First-principles data

| crystal | space group | theory | rms Fermi velocity [10⁵ m/s] | ω_p,a [eV] | plasma frequency ω_p along b [eV] | plasma frequency for light polarized along c [eV] |
|---|---|---|---|---|---|---|
| LiMg3Ga3 intermetallic | Cmcm | r2SCAN | 8.31 | 4.93 | 4.78 | 6.61 |